Compound & System & Theory & Remark & Result \\
\hline
Ru(0001), with a quarter layer of O in hcp hollows (2×2) & F atom (bonded to H, and to Ru of the surface; donating an H bond to O) of intact adsorbed HF, coverage 0.99 per nm² & r²SCAN+rVV10 & - & F–H bond length 0.95 Å; r(F_ads–Ru_surf) 2.40 Å; H-to-acceptor separation in the H bond donated to oxygen 1.83 Å; vertical distance above the highest heavy atom of the adsorbate-free surface 1.1 Å \\
4H-SiC(0001), with one OH on each top Si atom & F atom (in HF, which has no bond to the surface; bonded to H; accepting an H bond from O, donating an H bond to O) of reacted F2 (split into F (on Si) and HF (with H from the slab, with no bond to the surface)), coverage 1.02 per nm² & r²SCAN+rVV10 & an idealized termination; other products may be lower & F–H bond length 0.97 Å; length of the hydrogen bond accepted from oxygen, measured between H and the acceptor 1.64 Å; H-to-acceptor separation in the H bond donated to oxygen 1.49 Å; vertical distance above the highest heavy atom of the adsorbate-free surface 1.8 Å \\